Simulation summary

crystal & space group & method & result \\
\hline
La₃AlO₆ & Cmc2₁ & r²SCAN+U ΔSCF, scaled to measurement & est. first 4f-to-5d transition energy of Ce(III) in absorption 3.05 eV \\
Nb3N5 & Cmcm & DFT-r2SCAN & volume 12.8 Å³ per atom \\
TlCuO₂ & R3̄m & DFT-r2SCAN & ΔH_f -0.66 eV atom⁻¹ \\
BaB₃N₄H & Pnma & DFT-r2SCAN & volume 13.1 Å³ per atom \\
MnN (manganese mononitride) & C2 & DFT-r2SCAN & total magnetic moment per atom 0.08 μB per atom \\
NaSr₂SbO₄ & Pmn2₁ & DFT-r2SCAN & bulk modulus K 67 GPa \\
Os₂Ir₃Pd₂ & R3̄m & DFT-r2SCAN & volume 14.3 Å³ per atom \\
RbGaC₉Te₂ & Fmmm & r²SCAN+rVV10 & volume 18.5 Å³ per atom \\